Simulation summary

Within HSE, FeN (iron mononitride) in F$\bar{4}$3m, #216 is found to have a calculated bandgap energy of 1.45 eV.

Ir$_2$Li$_3$ in P6$_3$/mmc, #194 was studied in GGA-PBEsol, where its calculated bandgap energy equals 0.00 eV.

Rb$_2$GeCl$_6$ in Fm$\bar{3}$m, #225 was studied in HSE, where its calculated bandgap energy equals 3.26 eV.

Within r²SCAN+rVV10, NbAgCs$_2$Te$_4$ in Fddd, #70 is found to have a calculated bandgap energy of 1.46 eV.

hexagonal zinc metatitanate was studied in HSE, where its calculated bandgap energy equals 4.86 eV. In experiments on it, the band gap is 3.1 eV.

Nb$_4$BiNaO$_4$F$_{16}$ in C2, #5 was studied in r²SCANh, where its calculated bandgap energy equals 5.51 eV.

Within HSE, V$_2$RhIn$_5$Zn$_4$O$_{18}$ in C2/m, #12 is found to have a calculated bandgap energy of 2.69 eV.

Mn$_4$RbO$_8$ in C2/m, #12 was studied in HSE, where its calculated bandgap energy equals 0.00 eV.